Calculated properties

Compound; Case; Method; Total number of ruptured back bonds in the cell
AlN(10-10), with one NH2 on each top Al and one H on each top N, after replacing 4.3 NH2 per nm² by F; 0.93 nm² cell; r2SCAN+rVV10; 0.0
initially bare Cu(110), after adsorbing 1.4 S per nm²; 0.72 nm² cell; r2SCAN+rVV10; 0.0